Computed values

formula & space group & case & functional & remark & result \\
\hline
triclinic C$_{16}$H$_{15}$ & P$\bar{1}$ & at 1 gigapascals & SevenNet-l3i5+D3(BJ) (machine-learned potential) & - & mean atomic volume 8.0 Å³ per atom \\
KYS2 & P63/mmc & - & DFT (r2SCAN) & - & bulk modulus B$_0$ 47 GPa \\
monoclinic NaO$_2$I & C2/c & - & hybrid DFT (HSE06) & - & computed direct band gap 2.031 eV \\
orthorhombic Cd$_4$SSe$_3$ & Pmm2 & - & BLYP+D3(BJ) & - & bulk modulus B$_0$ 57 GPa \\
Mg4RhHg2Ag & R-3m & - & hybrid DFT (HSE06) & doubtful: it includes the strain energy of another functional's geometry & enthalpy of formation -0.34 eV/atom \\
tetragonal Mo$_3$Cr$_2$ & P4/mmm & - & SevenNet-l3i5 (machine-learned potential) & - & enthalpy of formation 0.02 eV/atom \\
tetragonal CaPt$_2$GaPb & P4/nmm & - & SCAN & - & density of states N(E) averaged over approximately E$_F$ ± 0.2 eV 0.436 states/eV per atom \\
CaTlO3 & Pm-3m & - & DFT (r2SCAN) & - & mean atomic volume 14.7 Å³ per atom \\
orthorhombic PtCo$_3$B$_2$ & Fmm2 & - & DFT (r2SCAN) & - & mean atomic volume 9.7 Å³ per atom \\
monoclinic NiPtBi$_3$ & P2$_1$/m & under uniaxial strain of -1.5% in the [001] direction & DFT-PBEsol & - & mean atomic volume 22.8 Å³ per atom \\
hexagonal Mo$_4$SiC$_2$P & P$\bar{6}$m2 & - & DFT (r2SCAN) & - & power reflection coefficient at 589 nm 63.35 %; index of refraction n for 589 nm light 2.459; index of refraction n for 193 nm light 2.404; imaginary refractive index (193 nm) 2.537 \\
monoclinic Co$_3$PdTe$_8$ & C2/m & under uniaxial strain of +0.8% in the [010] direction & WC & - & density of states N(E) averaged over approximately E$_F$ ± 0.4 eV 0.601 states/eV per atom \\
tetragonal Ru$_2$Al$_3$ & I4/mmm & under biaxial strain of -1.5% in the (001) plane, other dimensions fixed & OFR2 & - & density of states N(E) averaged over approximately E$_F$ ± 0.2 eV 0.264 states/eV per atom; strain-induced change in total energy 10.03 meV/atom; half-trace of the in-plane stress tensor (compression negative) -7.750 GPa \\
orthorhombic TiNb$_2$Mo & Immm & - & MACE-MPA-0 (machine-learned potential) & - & bulk modulus B$_0$ 152 GPa \\
orthorhombic CuAlSnSe$_4$ & Imma & - & DFT-PBEsol & - & enthalpy of formation -0.51 eV/atom \\
rhombohedral NaBi$_2$TaO$_6$ & R3 & R3 chemical order, 46% hetero-pairs & MACE-MPA-0 (machine-learned potential) & - & E$_{rel}$ (reference: R3 ordering, 100% unlike pairs) 34.71 meV/atom \\
Ti3PbO & Pm-3m & - & DFT (r2SCAN) & - & total magnetic moment per atom 0.81 Bohr magnetons per atom \\
orthorhombic Ag$_2$AsOF$_5$ & Imm2 & ε$_{biax}$ = +2% in the (001) plane & DD-RSH-CAM & - & power reflection coefficient at 589 nm 2.814 %; index of refraction n for 589 nm light 1.403; imaginary refractive index (589 nm) 0.000; index of refraction n for 193 nm light 1.500; imaginary refractive index (193 nm) 0.001 \\
tetragonal Mn$_5$Pb$_2$Al & I4/mmm & - & DFT (r2SCAN) & doubtful & bulk modulus B$_0$ 62 GPa \\
orthorhombic Nb$_{11}$Ru & Immm & - & DFT (r2SCAN) & - & density of states N(E) averaged over approximately E$_F$ ± 0.4 eV 1.077 states/eV per atom \\
tetragonal MnCo$_2$Ga$_3$ & P4/mmm & - & rVV10 & - & total magnetic moment per atom 0.41 Bohr magnetons per atom \\
plutonium triiodide & - & isolated sheet & LDA+U+SOC & - & largest atomic spin magnetic moment 4.599 Bohr magnetons; largest orbital moment magnitude on any atom 4.125 Bohr magnetons \\
tetragonal Hf$_3$VCo$_4$ & P4/mmm & ε$_{biax}$ = -2% in the (001) plane & HISS & - & computed electronic band gap 0.00 eV \\
monoclinic MgIn$_2$HfN$_4$ & P2/m & - & SOGGA & - & hole eff. mass (directional harmonic avg.) 0.454 m_0 \\